Simulation summary

ZrHfBa2SO5 (Imma); DFT-LDA (remark: doubtful: it includes the strain energy of another functional's geometry); heat of formation -3.46 eV/atom
NbTaAl2Ba4O12 (I4/mmm); TPSS (remark: doubtful: it includes the strain energy of another functional's geometry); heat of formation -2.98 eV/atom